DFT results

compound & symmetry & case & method & remark & result \\
\hline
Co2Al5 & P6_3/mmc & iridium on the cobalt site (12-fold site), 1-in-8 replacement & AM05 & doubtful: it includes the strain energy of another functional's geometry & substitution energy -0.86 eV \\
CaMgSn2P4O16 & C2/m & - & r2SCAN0 & - & median energy of the optical transitions 15.18 eV \\
Mg3Zn4Se7 & R3m & Al substituting for Zn (site 3 of 4), 8.33% Al & SOGGA & doubtful & calculated widest gap near the Fermi level 1.277 eV \\
Cu4MnSe4 & I-42m & (001) surface, 16.7 Å film & HSE & - & largest spin moment on one atom 4.143 μB \\
NbCoB2 & Pnma & (010) surface, 7.9 Å thick & r²SCAN & - & mean distance to the nearest neighbour 1.972 Å; distance between the film's outermost nuclei 6.378 Å; shortest distance between two atoms 1.756 Å \\
CdSn7O8 & Pmm2 & - & r²SCAN & - & density of states within about 0.4 eV of the Fermi level 0.095 states/eV per atom \\
Hf4Zr2FeAs2 & Amm2 & - & r²SCAN & - & transverse speed of sound in a polycrystal 2.671 km/s; elastic Debye temperature 332.3 K \\
RbLiZnS2 & I-4m2 & - & GGA-PBEsol & doubtful: it relaxed to a cell whose proportions differ from the given one's by over 8% & volume 21.0 Å³/atom \\
YSc2In3N6 & Pmm2 & Ge substituting for In (site 1 of 3), 1 in 6 & r²SCAN & - & substitution energy 1.68 eV \\
MgCo6GaC2 & Fm-3m & - & LDA & - & density of states within about 0.4 eV of the Fermi level 0.954 states/eV per atom; largest spin moment on one atom 0.001 μB \\
Ge2SSe3 & Cm & Te substituting for Se (site 3 of 3), 16.7% Te & r2SCAN+D3(BJ) & - & lattice constant a 11.07 Å; lattice constant b 6.114 Å; lattice constant c 6.263 Å; mean distance from the doped site to its 2 nearest neighbours 2.569 Å; change in volume per atom 3.256 % \\
V2Pt3Zn & P4/mmm & (110) surface, 5.8 Å film & BLYP & - & calculated band gap 0.00 eV \\